Calculated properties

According to PBE+D3, a (010) slab of ordered AlP0.5As0.5 [Cm, No. 8] (7.9 Å thick layer) has a VBM depth below vacuum of 5.39 eV. At the GGA-PBE level, the (100) surface of LaCuOS [P4/nmm] (8.0 Å film) shows a VBM depth below vacuum of 3.97 eV. At the GGA-PBE level, WC-type MoP shows a DOS near EF (about ±0.2 eV) of 0.378 states/eV per atom and a mean Fermi speed of 6.338 10⁵ m/s. At the GGA-PBE level, a 2D slab of Hf2ZrS5Te shows a lattice parameter a of 3.709 Å, a b-axis lattice constant of 19.24 Å, a mean nearest-neighbour distance of 2.579 Å, a thickness t measured between outermost atomic centres of 3.406 Å and a mean nearest-neighbour (NN) distance of sulfur for a coordination number of 3 of 2.557 Å.